DFT results

[HSE06] alpha-quartz SiO2 (P3221), Al on Si's site next to interstitial Na, charge -1, spin 1/2, about C1 symmetry, nucleus: Na with 6 O at 2.19 to 2.43 Å, part of the defect, 2.7 Å from the atom with the most spin (remark: this charge is never the stable one; the isotropic part lacks core polarization): principal ²³Na hyperfine value (smallest in size) = 8.03 MHz, principal ²³Na hyperfine value (middle in size) = 8.12 MHz, principal ²³Na hyperfine value (largest in size) = 9.45 MHz